crystal; system; theory; remark; result
aqueous oxidation of the Si-Si bond of SiH(OH)-SiH2 in the ring SiH(OH)(SiH2)3 (a cluster model of amorphous silicon) by H2O2; stepwise oxidation mechanism, 3 additional explicit waters, etchant concentration 1 mol/L; PBE0-D3(BJ)/SMD//B3LYP-D4; "this method missed its lab check; in ωB97M-V/SMD it lies below a neighboring minimum, so is no barrier from that side"; first transition-state free energy with respect to infinitely separated reactants (silicon–oxygen bond formation and hydrogen transfer, 25 °C) 51.7 kJ mol⁻¹
Si–O bond cleavage in water of the SiON model cluster Si(NH2)2(OH)–OSiH3 by HF with added H3PO4; 1 M pre-complexed etchant, +3 explicit H2O, associative route; ωB97M-V/SMD//B3LYP-D4; "this method missed its lab check; no saddle was found, so a constrained structure stands in for it"; first transition-state free energy referenced to the reactants at infinite separation (silicon–fluorine bond formation, 25 °C) 3.8 kJ mol⁻¹
the aqueous cleavage of the Si-O bond of SiH3-OH by water (helped by H3PO4); 3 further explicit waters, etchant at 1 mol/L, associative path; r²SCAN-D4/SMD//B3LYP-D4; "this method missed its lab check; in ωB97M-V/SMD it lies below a neighboring minimum, so is no barrier from that side"; "first transition-state free energy with respect to infinitely separated reactants (silicon–oxygen bond formation and hydrogen transfer, 25 °C) 45.4 kJ mol⁻¹; ΔG(separated reactants → TS2) for Si–O bond cleavage with transfer of hydrogen at 25 °C 46.1 kJ mol⁻¹"
aqueous-phase Ge-O bond scission by HF in the SiGe oxide model cluster GeF3-OSiH3; explicit solvation by 3 further H2O, 1 mol dm⁻³ etchant, by an associative mechanism; PBE0-D3(BJ)/SMD//B3LYP-D4; "this method missed its lab check; no saddle was found, so a constrained structure stands in for it"; ΔG‡(TS1) relative to separated reactants (Ge–F formation + 2 H transfers, 25 °C) 31.9 kJ mol⁻¹
aqueous Si(OH)3-F + H2O reaction (Si-F cleavage); 1 extra explicit H2O, pure water, associative mechanism; LC-ωPBE-D3(BJ)/SMD//B3LYP-D4; "this method missed its lab check; in ωB97M-V/SMD it lies below a neighboring minimum, so is no barrier from that side"; first transition-state free energy referenced to the reactants at infinite separation (silicon–oxygen bond formation, 25 °C) 37.8 kJ mol⁻¹
the aqueous cleavage of the Hf-O bond of Hf(OH)3-OTi(OH)3 (a cluster model of doped or mixed HfO2) by HF with H3O⁺; 3 further explicit waters, etchant at 1 mol/L, its parts already together, a path on which the metal first binds the new group; r²SCAN-D4/SMD//B3LYP-D4; "this method missed its lab check; includes the metal's uptake of water; the metal may hold too few waters; forms with a further bridge, which can be much lower, were left out"; "first transition-state free energy referenced to the reactants at infinite separation (hafnium–fluorine bond formation, 25 °C) -56.2 kJ mol⁻¹; free energy of intermediate 1 (bond not yet cleaved, new ligand other than water bound to the metal) at 25 °C with respect to the separated reactants -132.9 kJ mol⁻¹; free energy of intermediate 2, with the bond unbroken and a new non-aqua ligand on the metal centre, relative to the isolated reactants at 25 °C -117.7 kJ mol⁻¹; TS3 free energy vs. free reactants (Hf-O bond rupture, 25 °C) -70.6 kJ mol⁻¹"
oxidation by aqueous HO2⁻ of the Si–H bond in silicon modeled as a Si(SiH3)3–H cluster; 1 explicit waters beyond the reactants, c(etchant) = 1 mol/L, multistep oxidation; DLPNO-CCSD(T)/CBS//B3LYP-D4 plus ωB97M-V/SMD solvation; "this method missed its lab check; in ωB97M-V/SMD it lies below a neighboring minimum, so is no barrier from that side; with so few waters the separated reactants lie too high, so the etchant seems too reactive"; first transition-state free energy referenced to the reactants at infinite separation (silicon–oxygen bond formation, 25 °C) 32.6 kJ mol⁻¹
aqueous-phase scission of the tin–oxygen bond in Sn(OH)3-OSn(OH)3 (a molecular model for SnO2) by the F⁻ ion; with 6 extra explicit water molecules and 1 M etchant, route where the new group first attaches to the metal; r²SCAN-D4/SMD//B3LYP-D4; "this method missed its lab check; includes the metal's uptake of water; the metal may hold too few waters; forms with a further bridge, which can be much lower, were left out"; "first transition-state free energy referenced to the reactants at infinite separation (tin–fluorine bond formation, 25 °C) -96.6 kJ mol⁻¹; free energy at 25 °C of the intermediate with the bond unbroken and a new non-aqua ligand on the metal centre, relative to the isolated reactants -156.3 kJ mol⁻¹; product-complex free energy at 25 °C, referenced to the free reactants -143.1 kJ mol⁻¹"